{"formula": "pyrophosphoryl fluoride", "sg": "Cmcm, no. 63", "case": "(312) slab", "xc": "r2SCAN+rVV10", "remark": "perhaps lowered by a distortion", "surface energy [J m-2]": 0.1}
{"formula": "Co3NZn", "sg": "Pm-3m, no. 221", "case": "(111) slab", "xc": "r2SCAN meta-GGA", "E_vac − EF [eV]": 5.2}
{"formula": "lithium niobite (LiNbO2)", "xc": "HSE06 hybrid DFT", "net magnetization [μB per atom]": 0.0}
{"formula": "Ge3Se4", "sg": "P212121, no. 19", "xc": "r2SCAN+rVV10", "mass per unit volume [g/cm3]": 4.72, "E_hull (compound itself excluded from the hull) [meV atom⁻¹]": 78, "cohesive energy [eV/atom]": 3.47}